Simulation summary

monoclinic RbAg3Te2 in C2/m, no. 12, (110) facet, 13.0 Å film by TM => ionization energy 4.00 eV
tetragonal VMn2Al5 in I4/mmm, no. 139 by r2SCAN (remark: doubtful) => density of states within about 0.2 eV of the Fermi energy 0.351 states/eV per atom, spin polarisation in the vicinity of the Fermi level -38.65 %, highest spin magnetic moment among all atomic sites 2.613 μB
LiTaCoAl in F-43m, (110) surface, 16.6 Å film by HISS (remark: doubtful: it includes the strain energy of another functional's geometry) => surface energy σ 2.57 J m-2
SrWO4 in C2/c by HSE06 => computed maximum gap around the Fermi energy 6.172 eV, computed gap between the highest occupied and lowest unoccupied levels 6.172 eV
Hf3S2SeTe3, neutral Se-on-Te antisite defect in a sheet, 36-atom cell by r2SCAN => CBM depth below vacuum 4.68 eV
orthorhombic NbTi5Si6 in Immm, no. 71, neutral Si-site vacancy (site 1 of 3), 24-atom cell by HSE06 => density of states within about 0.4 eV of the Fermi energy 0.485 states/eV per atom
rhombohedral ordered In0.5Ga1.5NAs in R3m, no. 160, (11-20) facet, 9.1 Å film by PBEsol => CBM depth below vacuum 4.46 eV
monoclinic ZrSe2I2 in C2/m, no. 12 by r2SCAN+SOC => hole conductivity effective mass (directional harmonic mean) 1.037 m₀
orthorhombic HfNb6MoN8 in Pmm2, no. 25 by r2SCAN => density of states within about 0.4 eV of the Fermi energy 0.239 states/eV per atom
MnHgC4N4S4 in P1, neutral C-on-N antisite, 28-atom cell by PBEsol (remark: doubtful: it relaxed to a cell whose proportions differ from the given one's by over 8%) => cell spin magnetic moment 9 μB, highest spin magnetic moment among all atomic sites 3.860 μB
Zr4Pt8S12AsSe11 in P3m1 by r2SCAN => density of states within about 0.4 eV of the Fermi energy 0.124 states/eV per atom
triclinic MnTa2F12 in P-1, no. 2 by HSEsol => total magnetic moment per atom 0.33 μB/atom
monoclinic SnWMoS6 in Cm, no. 8, isolated sheet, 2 layers by HSE06+D3 => CBM depth below vacuum 4.87 eV
trigonal ordered SnS1.6Se0.4 in P-3m1, no. 164, neutral Se-on-S antisite defect (site 1 of 4), 45-atom cell, from the pure elements by LDA (remark: doubtful: it includes the strain energy of another functional's geometry) => energy of formation 0.25 eV
hexagonal LaCo3CuC in P6/mmm, no. 191, Ge-for-C substitution, 1 in 6 by r2SCAN+SOC => substitutional energy 1.76 eV
hexagonal ZnTiO3, Si-for-Zn substitution, 1 in 8 by SOGGA => substitutional energy -0.28 eV
CdHg3S2TeSe in Amm2 by r2SCAN+D3(BJ) (remark: doubtful: it includes the strain energy of another functional's geometry) => E_f -0.31 eV per atom
monoclinic Na2MnGeO4 in Pc, no. 7, neutral Mn-site vacancy, 32-atom cell by r2SCAN => cell spin magnetic moment 13 μB, highest spin magnetic moment among all atomic sites 4.173 μB
tetragonal ordered Hf0.25Ti0.75In0.5Al0.5 in I4mm, no. 107 by r2SCAN+rVV10+SOC => atomic volume 17.9 Å³ per atom
bridgmanite (MgSiO3) in Pnma, no. 62, Te-for-Mg substitution, 1 in 8 by r2SCAN+rVV10 => substitutional energy 11.06 eV
tetragonal Mg4La3 in I4/mmm, no. 139, (001) facet, 16.5 Å film by r2SCAN => mean nearest-neighbour (NN) spacing 3.263 Å, slab thickness between the outermost nuclei 13.69 Å, shortest interatomic distance 3.118 Å
orthorhombic TiCo2NiSi2 in Pmn21, no. 31, neutral Ni-on-Ti antisite defect, 24-atom cell by r2SCAN => density of states within about 0.4 eV of the Fermi energy 0.658 states/eV per atom
monoclinic LaTaN2O in P21/m, no. 11 by HSE06 => atomic volume 17.5 Å³ per atom
SrMoF6 in Fm-3m by r2SCAN (remark: doubtful: the average over energy may be far from the value at the Fermi level itself, and can even change the other way) => density of states within about 0.4 eV of the Fermi energy 0.519 states/eV per atom